Calculated properties

Compound; Symmetry; Case; Method; Smallest-magnitude principal value of the ¹⁷O hyperfine tensor [MHz]; ¹⁷O HFC principal value Aii (second largest in magnitude) [MHz]; Largest-magnitude principal value of the ¹⁷O hyperfine tensor [MHz]; Core-polarization contribution to the ¹⁷O isotropic hyperfine coupling constant [MHz]
α-quartz GeO2; P3121, no. 152; complex of substitutional aluminum on the germanium site and substitutional yttrium on the germanium site, charge -1, spin 1/2, about C1 symmetry, nucleus: O with 1 Al at 1.72 Å and 1 Ge at 1.72 Å, 2.63 Å from the atom with the most spin; hybrid DFT (HSE06); 6.41; 6.53; -14.0; 5.54
monoclinic HfO2; -; substitutional technetium on the hafnium site, charge 0, spin 3/2, about C1 symmetry, nucleus: O with 1 Tc at 1.93 Å and 2 Hf at 2.06 to 2.16 Å, 1.93 Å from the atom with the most spin; hybrid DFT (HSE06); -4.02; 5.91; -6.10; 3.85